DFT results

formula & symmetry & case & functional & remark & computed E$_{g}$ [eV] \\
\hline
C17H10FN3O2 & P-1 & at 4.5 GPa & r2SCAN+D3(BJ) & doubtful: the cell isn't fully relaxed & 2.3 \\